Computed values

Mg2SSe (I-42d) (-2% biaxial strain in the (001) plane) was studied in r²SCAN, where its lowest zone-centre optic mode frequency (negative when imaginary) equals 92.22 1/cm, its lattice thermal conductivity at 300 K, averaged over x, y and z equals 14.04 W m-1 K-1, its phonon thermal conductivity perpendicular to the c-axis at 300 K equals 13.87 W m-1 K-1, its c-axis lattice thermal conductivity at 300 K equals 14.39 W m-1 K-1 and its average κ_L at 300 K (isotopically pure) equals 14.78 W m-1 K-1. Within HISS, YNiHgGe2 (I-4m2) (+0.75% (001) biaxial strain) is found to have a lowest zone-centre optic mode frequency (negative when imaginary) of 34.14 1/cm. Within GGA-PBEsol, D022 VNi3 (ε_[001] = -0.8%, uniaxial) is found to have a lowest zone-centre optic mode frequency (negative when imaginary) of 216.4 1/cm. NaGeO6I (P312) was studied in PBEsol+D3(BJ), where its lowest zone-centre optic mode frequency (negative when imaginary) equals 159.1 1/cm, its one-third of the trace of the high-frequency dielectric tensor equals 3.414, its n_avg (long-wavelength limit, mean over directions) equals 1.848 and its birefringence n_∥ − n_⊥ relative to the optic axis equals -0.309. Ca2O2Cl3 (C2/m) was studied in GGA-PBEsol, where its lowest zone-centre optic mode frequency (negative when imaginary) equals 84.09 1/cm. Within LDA, half-Heusler MgAuSn is found to have a lowest zone-centre optic mode frequency (negative when imaginary) of 137.1 1/cm. Ge5C (P3m1) was studied in HSE, where its lowest zone-centre optic mode frequency (negative when imaginary) equals 61.82 1/cm. MgBi2O6 (C2/m) was studied in GGA-PBEsol, where its lowest zone-centre optic mode frequency (negative when imaginary) equals -103.3 1/cm. Hf2PtSe6 (P-3m1) (at the lattice parameters of Hf2PtS6) was studied in optB88-vdW, where its lowest zone-centre optic mode frequency (negative when imaginary) equals 28.01 1/cm. Within r²SCAN, Sc2PBi (P63/mmc) (pressure: 2 GPa) is found to have a lowest zone-centre optic mode frequency (negative when imaginary) of 60.43 1/cm. Within HSE, BaMg2Au (Cmcm) is found to have a lowest zone-centre optic mode frequency (negative when imaginary) of 49.96 1/cm. Within GGA-PBEsol, Cu3Au2Sn (C2/m) (-1% biaxial strain in the (010) plane) is found to have a lowest zone-centre optic mode frequency (negative when imaginary) of 71.52 1/cm.